Computed values

With hybrid DFT (HSE06), we obtain for a Ga-for-B substitution in c-boron nitride (zero net charge) a distance from Ga to N (the 4 nearest N) of 1.78 Å and a stretching force constant between Ga and N (the 4 nearest N) of 23.1 eV/Å².
Calculations on Ga on Si's site in beta-Si3N4 in P63/m (charge -1) with DFT-PBEsol (remark: its small supercell probably lowers the symmetry) yield a distance from Ga to N (the 3 nearest N) of 1.87 Å, a stretching force constant between Ga and N (the 3 nearest N) of 12.2 eV/Å², a distance from Ga to N (the 4th nearest N) of 1.88 Å and a stretching force constant between Ga and N (the 4th nearest N) of 11.4 eV/Å².